amorphous In-Ga-Zn oxide (In:Ga:Zn = 1:2:1), 14 non-hydroxyl O atoms (those within 4 Å of the defect) at interstitial H (charge +1; as a hydroxyl; nearest metals Ga at 2.4 Å, Ga at 2.5 Å, In at 2.6 Å, Ga at 2.7 Å and In at 3.0 Å); r2SCAN (remark: not checked against measurements; a learned potential made the glass; without the cell's charged background, about 0.2 eV higher per unit of positive charge); initial-state contribution to the mean oxygen 1s binding-energy shift from the same atoms in the absence of the defect: 0.10 eV
amorphous In-Ga-Zn oxide (In:Ga:Zn = 2:1:3), 15 O atoms (those within 4 Å of the defect) at an O vacancy holding one H (charge -1; as H on metal; the missing O was bonded to 2 In, 1 Ga and 1 Zn; nearest metals In at 1.8 Å, In at 2.2 Å, Ga at 2.4 Å, Zn at 2.8 Å and Zn at 3.4 Å); r2SCAN (remark: not checked against measurements; a learned potential made the glass; it may ionize in a larger cell; metals trap two of the electrons, and in HSE06 such forms are almost never as stable as charge +1; includes a lasting rearrangement of the glass; without the cell's charged background, about 0.2 eV higher per unit of positive charge); initial-state contribution to the mean oxygen 1s binding-energy shift from the same atoms in the absence of the defect: -0.03 eV